(HF)3(NF3) (#146) by rev-vdW-DF2 → average volume per atom 12 A^3/atom